Simulation summary

We ran mBEEF on NaSrIrH₆ (F4̄3m) and found that its atomic volume is 11.7 Å³/atom.